Within r2SCAN, K<sub>4</sub>(H<sub>3</sub>PO<sub>4</sub>)(HSO<sub>4</sub>)<sub>2</sub>(SO<sub>4</sub>) (space group P1) is found to have an elastic stiffness C11 of 41.3 GPa, an elastic stiffness C12 of 12.1 GPa, an elastic stiffness C13 of 14.7 GPa, an elastic stiffness C22 of 44.8 GPa, an elastic stiffness C23 of 24.9 GPa and an elastic stiffness C33 of 61.5 GPa.

TlHgCl<sub>3</sub> (space group Pnma) was studied in r2SCAN+rVV10 shifted to the HSE06 gap, where its photon energy at which the direct absorption coefficient reaches 1 μm⁻¹ equals 3.81 eV, its theoretical absorption onset energy minus bandgap equals 0.36 eV, its photon energy at which the direct absorption coefficient reaches 10 μm⁻¹ equals 4.11 eV, its optical absorption coefficient for vertical transitions at a wavelength of 589 nm equals 0.00 per μm and its ideal solar conversion efficiency of a 0.5 micron thick PV cell without phonon-assisted absorption equals 0.5 %.

Hf<sub>4</sub>SiC<sub>2</sub> (space group Cmcm) was studied in r2SCAN, where its mean atomic volume equals 15 Å3/atom.

Ag<sub>5</sub>PSe<sub>4</sub>Cl<sub>2</sub> (space group Amm2) was studied in r2SCAN, where its mean atomic volume equals 24 Å3/atom.